Within transition-state theory on r2SCAN+rVV10, the reaction pyrrole → NC4H4* + H* (by N-H scission, opening one of the surface's Si-O bonds) on amorphous SiO2 with 4.1 OH per nm² (1.45 nm² cell, gas at 10 Pa) (remark: this method missed its lab check on sticking probabilities; one patch of a glass that a learned potential made; the adsorbed and transition states count from slightly different forms of the surface; the product can fall back, so it assumes a further step that takes 1 s; the slab has a lower form; with estimated vibrations) is found to have a lg(r_net / s⁻¹) per site, competing pathways excluded, T = 150 °C of -15.4, a lg(r_net / s⁻¹) per site, competing pathways excluded, T = 250 °C of -13.0, a lg(r_net / s⁻¹) per site, competing pathways excluded, T = 350 °C of -13.0 and a lg(r_net / s⁻¹) per site, competing pathways excluded, T = 450 °C of -13.1.
The reaction N-H* + Ru(EtCp)2 → N-Ru(EtCp)* + EtCpH (Ru(EtCp)2 = bis(ethylcyclopentadienyl)ruthenium) at a full inhibitor layer of butanoic acid (bound by nPrCOOH + NH2* → C4H7O2* + NH3; 4.3 per nm²), less one molecule per cell, on amorphous Si3N4 with 4.3 NH2 and 4.3 NH per nm² (1.16 nm² cell, gas at 10 Pa) was studied in transition-state theory on rev-vdW-DF2//r2SCAN+rVV10 (remark: not checked against measurements; an unconfirmed saddle; its edge-sharing tetrahedra may be unusually reactive; one patch of a glass that a learned potential made; the separated products may be too high; the slab has a lower form; with estimated vibrations), where its lg(r_net / s⁻¹) per site, competing pathways excluded, T = 150 °C equals -40.8, its lg(r_net / s⁻¹) per site, competing pathways excluded, T = 250 °C equals -33.3 and its lg(r_net / s⁻¹) per site, competing pathways excluded, T = 350 °C equals -28.1.
The reaction RuO4 → RuO3* + O* at a full inhibitor layer of butanethiol (bound by BuSH → C4H9S* + ½ H2; 5.7 per nm²) on bare Ru(0001) (1.57 nm² cell, gas at 10 Pa) was studied in transition-state theory on r2SCAN+rVV10 (remark: not checked against measurements; each molecule is taken to wait as the bound ion; from a constrained structure, not a true saddle; the adsorbed precursor is ionized, so this holds only at about one per cell; the inhibitors move aside, over an unknown barrier; the rate leaves out the wait in a deeper state, so may be far too fast; the top may be a constrained point on the way into the layer; with estimated vibrations), where its lg(r_net / s⁻¹) per site, competing pathways excluded, T = 150 °C equals -5.0, its lg(r_net / s⁻¹) per site, competing pathways excluded, T = 250 °C equals -2.3 and its lg(r_net / s⁻¹) per site, competing pathways excluded, T = 350 °C equals -1.7.